Computed values

Ca₂MgF₆ (P4₂/mnm, no. 136); r²SCAN; electron occupation of the 2p subshell per fluorine atom 5.8; occupied F 2p band centre relative to the VBM -1.14 eV
AgTi₂Te₄ (P2/m, no. 10); r2SCAN+rVV10; magnetic moment 0.00 μB per atom
PdRhTeO₆ (P-31c, no. 163); r²SCAN; bulk elastic modulus 153 GPa
RbNaCo₂Cl₈ (P1, no. 1); r2SCAN+U+rVV10 shifted to the HSE06 gap; index of refraction at 26° to the b-axis for a wavelength of 589 nm 1.99; real part of the refractive index at 589 nm with the electric field 38° off the a axis 1.99; refractive index n for 589 nm light polarised at 25° to the c axis 2.01